Computed values

HSE06 predicts that a (001)-oriented surface of Ta3LaO9 in #62 (terminated by 2 Ta, with O beneath, from the bulk band edges) has an E_vac − E_CBM of 2.28 eV. r2SCAN+U gives a (001)-oriented surface of blödite-type Na2Ni(SO4)2·4H2O (O-terminated, with H beneath, from the bulk band edges) an E_vac − E_CBM of 2.47 eV. HSE06 predicts that a (100)-oriented surface of Li6NaRbSi2O8 in #12 (Rb-terminated, with 2 O beneath, from the bulk band edges) has an E_vac − E_CBM of -1.86 eV. r2SCAN+rVV10 gives a (130)-oriented surface of AgLaBaTe3 in #63 (Ag-terminated, with BaTe beneath, from the bulk band edges) an E_vac − E_CBM of 3.11 eV. r2SCAN predicts that a (0001)-oriented surface of palmierite-type Sr3P2O8 (Sr-terminated, with 3 O beneath, from the bulk band edges) has an E_vac − E_CBM of -1.85 eV. HSE06 gives a (0001)-oriented surface of MgCa2BaSi2O8 in #147 (terminated by half a layer of BaO2, with Si beneath, from the bulk band edges) an E_vac − E_CBM of -0.06 eV. r2SCAN gives a (001)-oriented surface of TiHfO4 in #2 (O-terminated, with O and Hf beneath, from the bulk band edges) an E_vac − E_CBM of 4.37 eV. r2SCAN predicts that the (100) surface of ZrCuSiAs-type LaZnAsO in P4/nmm (ending in LaZnAsO over LaZnAsO, from the bulk band edges) has an E_vac − E_CBM of 2.89 eV.